{"formula": "polycrystalline CsCl-type RhAl line with an insulating liner 0.5 nm thick", "case": "trench twice as deep as wide, 295 K, diffuse walls, grains as long as the conductor is wide", "xc": "r²SCAN + a Boltzmann-Landauer line model", "remark": "not checked against measurements; some of the line model's inputs missed their lab checks; the grain boundaries' resistance may not be converged", "resistance per length (8 nm wide trench) [Ω/μm]": 7580, "resistance per length (10 nm wide trench) [Ω/μm]": 3720, "resistance per length (15 nm wide trench) [Ω/μm]": 1060, "resistance per length (20 nm wide trench) [Ω/μm]": 448, "resistance per length (50 nm wide trench) [Ω/μm]": 32.2}
{"formula": "Al₃Ru₂", "sg": "I4/mmm", "case": "Al lattice sites left vacant at random, 12.0 per 100 lattice sites, or 20% of the Al sites, atoms at rest, averaged over directions", "xc": "r²SCAN + Kubo-Greenwood on PBEsol geometries", "remark": "not checked against measurements; the lattice partly rebuilt itself on relaxing; a cell changed shape, which a film might not allow; not fully relaxed", "residual resistivity [μΩ cm]": 202, "residual resistivity per defect concentration [μΩ cm per % of sites]": 17}
{"formula": "uncovered (111) face of CoSi₂ with a terminal silicon–cobalt–silicon trilayer", "case": "Si atom (bonded to 2 H, and to Co and Si of the surface) of intact adsorbed SiH2, coverage 0.91 per nm²", "xc": "r²SCAN on r²SCAN+rVV10 geometries", "Bader charge of Si (ground state) [e]": 1.46, "Bader charge of Si (with the core hole, counting its charge) [e]": 0.32, "adsorbate's gain of Bader electrons with the core hole (which overstates the charge transfer)": 1.46}
{"formula": "amorphous form of InGaZnO₄", "case": "O atom (bonded to 1 In and 2 Ga; 3.20 Å from the defect) at an O vacancy (charge 0; the missing O was bonded to 3 In and 1 Ga; nearest metals Ga at 1.4 Å, In at 1.9 Å, In at 2.2 Å, In at 2.6 Å and Ga at 3.4 Å)", "xc": "HSE06 on r²SCAN geometries", "remark": "such values missed their lab check; a learned potential made the glass", "quadrupole coupling C_Q of ¹⁷O [MHz]": 3.03}
{"formula": "amorphous In-Ga-Zn oxide (In:Ga:Zn = 5:1:6)", "case": "Zn atom (bonded to 4 O; 2.88 Å from the defect) at an O vacancy holding one H (charge -1; as H on metal; the missing O was bonded to 1 In, 1 Ga and 1 Zn; nearest metals Ga at 1.6 Å, In at 2.2 Å, Zn at 2.9 Å, In at 3.3 Å and In at 3.5 Å)", "xc": "r²SCAN", "remark": "such values missed their lab check; a learned potential made the glass; it may ionize in a larger cell; metals trap two of the electrons, and in HSE06 such forms are almost never as stable as charge +1", "quadrupole coupling C_Q of ⁶⁷Zn [MHz]": 41.8, "field-gradient asymmetry η": 0.52}
{"formula": "amorphous WO3 with 4.1 OH per nm² (a model of tungsten's native oxide)", "case": "reaction O-H* + Hf(OiPr)4 → O-Hf(OiPr)3* + iPrOH (Hf(OiPr)4 = tetraisopropoxohafnium), 1.46 nm² cell, gas at 10 Pa", "xc": "transition-state theory on rev-vdW-DF2//r²SCAN+rVV10", "remark": "not checked against measurements; an upper limit; one patch of a glass that a learned potential made; other bonds change too", "Arrhenius activation energy of desorption of the gaseous product (250 °C) [eV]": 0.97, "log10 of the rate constant of desorption of the gaseous product in s⁻¹ (250 °C)": 9.1}
{"formula": "electron-impact ion-pair formation from gas-phase MoH₂Cl₂ giving MoHCl₂⁺ and H⁻", "xc": "r²SCAN-D4//ωB97X-D3(BJ)", "remark": "not checked against measurements", "thermochemical threshold energy at 0 K [eV]": 10.53}
{"formula": "AA-stacked bilayer MoS₂ (parallel, AbA AbA)", "case": "under a vertical pressure of 4 GPa, sites lettered from the bottom, anions in capitals", "xc": "optB86b-vdW", "remark": "not checked against measurements; sensitive to the choice of valence shells", "energy (enthalpy) relative to AbA BcB stacking [meV per unit cell]": 194.66, "interlayer spacing between the facing atomic planes [Å]": 3.285}
{"formula": "amorphous In-Ga-Zn-O (In:Ga:Zn = 2:3:1)", "case": "Ga atom (bonded to 4 O; 3.12 Å from the defect) at interstitial H (charge -1; as H on metal; nearest metals Zn at 1.6 Å, Ga at 2.6 Å, Ga at 2.7 Å, Ga at 3.1 Å and Ga at 3.1 Å)", "xc": "r²SCAN", "remark": "such values missed their lab check; a learned potential made the glass; usually not the lowest form at this charge", "quadrupole coupling C_Q of ⁷¹Ga [MHz]": -19.8, "field-gradient asymmetry η": 0.81}
{"formula": "polar orthorhombic (Pca21) Hf0.5Zr0.5O2 with Si on 6.25% of the cation sites", "case": "stress-free, one quasi-random Hf15Zr15Si2O64 cell, uniform polarization reversal with oxygen crossing the cation planes, through Pbcm", "xc": "LDA", "remark": "not checked against measurements", "switching barrier [meV per formula unit]": 178.7, "energy of the reversed state relative to the start, with the dopants left in place [meV per formula unit]": -3.8, "spontaneous polarization (half the charge switched along c) [μC/cm²]": 79.2}
{"formula": "atomic N adsorbed on Si0.5Ge0.5(100)-(2×1), with one H on each dimer atom", "case": "coverage 0.82 per nm²", "xc": "HSE06-D3//r²SCAN+rVV10", "remark": "not checked against measurements; one random arrangement of the alloy; at best metastable, as a reacted form is lower in r2SCAN+rVV10; a bond of the surface opens", "adsorption energy (negative if bound) [eV]": -4.11, "adsorption energy (against half a free N2 molecule) [eV]": 0.80}
{"formula": "dried a-SiO₂ with strained, exposed Si sites and 1.4 free OH/nm²", "case": "reaction PH2(tBu) → PH(tBu)* + H* (opening one of the surface's Si-O bonds; PH2(tBu) = (tert-butyl)phosphine), 1.45 nm² cell, gas at 10 Pa", "xc": "transition-state theory on rev-vdW-DF2//r²SCAN+rVV10", "remark": "this method missed its lab check on sticking probabilities; one patch of a glass that a learned potential made; the slab has a lower form; with estimated vibrations", "log10 of the rate constant of the reaction from the adsorbed state in s⁻¹ (250 °C)": 1.0}
{"formula": "dissociation of CF₃CH₂OH into CF₂CH₂OH and F in the gas phase", "case": "parent molecule: 2,2,2-trifluoroethanol", "xc": "B2GP-PLYP-D3(BJ)//ωB97X-D3(BJ)", "remark": "not checked against measurements", "bond dissociation energy at 0 K [eV]": 5.32}
{"formula": "gas-phase reaction Ni(PF3)3 → Ni(PF3)2 + PF3", "xc": "r²SCAN-D4//PBE0-D3(BJ)", "remark": "this method missed its lab check", "bond dissociation enthalpy at 298 K [kJ/mol]": 168.8}
{"formula": "Al₂O₃ (aluminium oxide)", "sg": "R3̄c", "case": "corundum-type structure, in compression along [10-10], other stresses relaxed", "xc": "r²SCAN", "distance between the Al-O neighbours that the load stretches most (at 10% compressive strain) [Å]": 1.885, "distance between the Al-O neighbours that the load stretches most (at 12% compressive strain) [Å]": 1.891, "distance between the Al-O neighbours that the load stretches most (at 14% compressive strain) [Å]": 1.897, "distance between the Al-O neighbours that the load stretches most (at 16% compressive strain) [Å]": 1.905, "distance between the Al-O neighbours that the load stretches most (at 18% compressive strain) [Å]": 1.915}
{"formula": "cubic boron nitride", "case": "Ge_B defect, charge +1, no free-carrier scattering, 1e20 defects/cm³", "xc": "PBEsol (partly with r²SCAN force constants) + T-matrix and Boltzmann transport", "remark": "the same calculation in r2SCAN missed its lab check on dopants that give free carriers; the defect's scattering is probably a little low; from a small supercell, whose images affect the defect strongly", "lattice thermal conductivity at 300 K (with only the defect's force-constant change) [W/(m K)]": 623}
{"formula": "gaseous CF3CF2CFOCFCF2", "xc": "ωB97M-V//ωB97X-D3(BJ)", "remark": "not checked against measurements", "adiabatic electron affinity [eV]": 2.46}
{"formula": "bare W(110) surface", "case": "S atom (in C4H9S; bonded to C, and to 3 W of the surface) of reacted BuSH (split into C4H9S (on W) and H (on W)), coverage 0.88 per nm²", "xc": "r²SCAN+rVV10", "remark": "other products may be lower", "bond length S-C [Å]": 1.85, "shortest bond length S-W (to the surface) [Å]": 2.40, "longest bond length S-W (to the surface) [Å]": 2.45, "height above the adsorbate-free surface's top heavy atom [Å]": 1.7}
{"formula": "ZnO (zinc(II) oxide)", "case": "Mg_Zn defect, charge 0", "xc": "r²SCAN", "Bader charge of O (mean over 4 atoms 2.0 Å from the defect's centre) [e]": -1.36, "Bader charge of Zn (mean over 11 atoms 3.2 Å from the defect's centre) [e]": 1.27, "Bader charge of O (one atom 3.2 Å from the defect's centre) [e]": -1.28, "Bader charge of O (mean over 2 atoms 3.8 Å from the defect's centre) [e]": -1.27, "Bader charge of O (one atom 5.0 Å from the defect's centre) [e]": -1.27}
{"formula": "two-atom system of uncharged V and Au in free space", "case": "lowest electronic state found, head-on collision, by centre-of-mass energy", "xc": "scalar-relativistic MP2", "remark": "not checked against measurements", "distance of closest approach (at 1 eV) [Å]": 1.845, "distance of closest approach (at 3 eV) [Å]": 1.750, "distance of closest approach (at 30 eV) [Å]": 1.342, "distance of closest approach (at 100 eV) [Å]": 1.089, "distance of closest approach (at 300 eV) [Å]": 0.864, "distance of closest approach (at 1000 eV) [Å]": 0.644}
{"formula": "dissociation of AlCl₂Br into AlCl₂ and Br in the gas phase", "xc": "ωB97M-V//ωB97X-D3(BJ)", "remark": "not checked against measurements", "bond dissociation energy at 0 K [eV]": 4.23}
{"formula": "bare Rh(111) surface", "case": "C atom (bonded to F, and to 3 Rh of the surface) of intact adsorbed CF, coverage 1.01 per nm²", "xc": "r²SCAN on r²SCAN+rVV10 geometries", "Bader charge of C (ground state) [e]": 0.36, "Bader charge of C (with the core hole, counting its charge) [e]": -0.18, "adsorbate's gain of Bader electrons with the core hole (which overstates the charge transfer)": 1.26}
{"formula": "NHNH adsorbed on the Ru(101̄5) surface", "xc": "rev-vdW-DF2", "shortest bond from adsorbate N to surface Ru [Å]": 2.07, "N-H bond length within the adsorbate [Å]": 1.03, "N-N bond length within the adsorbate [Å]": 1.43}
{"formula": "amorphous SiO₂ with one OH group per six Si atoms (Si₃₆O₇₅H₆ model)", "case": "one triplet O2 molecule, at one cell's bottleneck, in a ring of 11 Si and 11 O atoms, centred 1.69 Å from the nearest atom of the undisturbed glass, closest contact O to O 2.45 Å", "xc": "rev-vdW-DF2 on r²SCAN+rVV10 geometries", "remark": "not checked against measurements; the glass is a bond-switching model; the search can miss sites where the gas takes an electron or reacts", "barrier to permeation (highest point of the easiest path through the glass, relative to the free gas) [eV]": 0.93, "barrier to diffusion (highest point of the easiest path through the glass, relative to the lowest site) [eV]": 1.21}
{"formula": "gas-phase reaction HN(CH3)2 + Si(OH)(OSiH3)3 → H2O + Si(OSiH3)3(N(CH3)2)", "case": "second reactant: a molecular model of a lone silanol; surface modeled: silica", "xc": "PW6B95-D3(BJ)//ωB97X-D3(BJ)", "remark": "not checked against measurements", "reaction enthalpy at 298 K [kJ/mol]": 39.4}
{"formula": "fivefold-coordinated site on the α-AlF₃ (011̄2) surface", "case": "reaction AlH* + F* + SiH4(g) → AlH2* + SiH3F(g) at a top Al atom (originally bonded to 5 F), 1.92 nm² cell", "xc": "RPBE//r²SCAN+rVV10", "remark": "not checked against measurements; a state may be metastable", "reaction energy of the ligand's uptake [eV]": 0.90}
{"formula": "two-atom system of uncharged N and K in free space", "case": "lowest electronic state found", "xc": "scalar-relativistic r²SCAN", "energy of the next electron configuration found above the lowest (1.8 Å apart) [eV]": 0.89, "energy of the next electron configuration found above the lowest (2 Å apart) [eV]": 0.61, "energy of the next electron configuration found above the lowest (2.2 Å apart) [eV]": 0.24}
{"formula": "organosilica glass (SiCOH) with Si:CH3 = 3:2 (model composition Si₂₇C₁₈O₄₅H₅₄)", "case": "reaction Si-O + HF → Si-F + H-O of one molecule with one Si-O bond, at one 1.61 Å bond picked as typical, with the attacked Si bonded to 4 O, and the leaving O to 2 Si at an angle of 145° to the bond", "xc": "rev-vdW-DF2 on r²SCAN+rVV10 geometries", "remark": "barely checked against measurements; the glass is a bond-switching model; probably about 0.2 eV too low, to judge by coupled cluster on molecules; the highest of 2 saddles", "transition-state energy (relative to the free gas and the empty glass) [eV]": 0.90, "activation barrier (from the molecule's lowest state beside the bond) [eV]": 1.34}
{"formula": "GaPtLa", "sg": "Pnma", "case": "r2SCAN structure, axes b < a < c", "xc": "r²SCAN with spin–orbit coupling", "mean Fermi velocity [×10⁵ m/s]": 3.82}
{"formula": "two-atom system of uncharged P and Hf in free space", "case": "lowest electronic state found, positive if the Hf end is positive", "xc": "scalar-relativistic r²SCAN", "dipole moment (0.6 Å apart) [D]": 3.49, "dipole moment (0.7 Å apart) [D]": 3.37, "dipole moment (0.8 Å apart) [D]": 3.18, "dipole moment (0.9 Å apart) [D]": 2.82, "dipole moment (1 Å apart) [D]": 1.73, "dipole moment (1.1 Å apart) [D]": 1.92}
{"formula": "Os₂LaSi₂", "sg": "I4/mmm", "xc": "TASK", "remark": "not checked against measurements", "ballistic conductance per area (across the (001) plane) [×10¹⁵ S/m²]": 0.607, "ballistic conductance per area (across the (100) plane) [×10¹⁵ S/m²]": 0.385, "ballistic conductance per area (across the (110) plane) [×10¹⁵ S/m²]": 0.388, "ballistic conductance per area (across the (101) plane) [×10¹⁵ S/m²]": 0.432, "ballistic conductance per area (across the (111) plane) [×10¹⁵ S/m²]": 0.394, "ballistic conductance per area (mean over all planes) [×10¹⁵ S/m²]": 0.468}
{"formula": "amorphous Al₂O₃ on an amorphous SiO₂ substrate", "case": "O vacancy (charge 0; 4.4 Å into the amorphous Al2O3 from the interface; nearest its centre are Al at 1.2 Å, Al at 1.6 Å and O at 2.2 Å) in a stack", "xc": "PBEsol on HSE06 geometries", "remark": "atoms' shifts narrowly missed their lab check; one small model of the interface; includes a wider rearrangement of the stack; atoms move off their sites", "initial-state O 1s binding-energy shift caused by the defect (one atom 3.4 Å from the defect's centre) [eV]": 0.46, "initial-state Al 2p binding-energy shift caused by the defect (one atom 3.5 Å from the defect's centre) [eV]": 0.08, "initial-state O 1s binding-energy shift caused by the defect (one atom 3.5 Å from the defect's centre, the lower in value of 2 sorts there) [eV]": 0.01, "initial-state O 1s binding-energy shift caused by the defect (one atom 3.5 Å from the defect's centre, the higher in value of 2 sorts there) [eV]": 0.08, "initial-state Al 2p binding-energy shift caused by the defect (one atom 3.6 Å from the defect's centre) [eV]": 0.27}